DFT results

| crystal | system | method | remark | ⁷¹Ga quadrupolar coupling constant C_Q [MHz] | EFG tensor asymmetry |
|---|---|---|---|---|---|
| amorphous InGaZnO4 with a low mass density of 5.24 g cm⁻³ | Ga atom (bonded to 4 O; 3.58 Å from the defect) at an O vacancy holding two H (charge +2; as one H on metal and a hydroxyl; the missing O was bonded to 2 In and 1 Ga; nearest metals Ga at 1.8 Å, In at 2.3 Å, In at 2.4 Å, Ga at 3.2 Å and In at 3.4 Å) | r2SCAN | such values missed their lab check; a learned potential made the glass | 23.4 | 0.87 |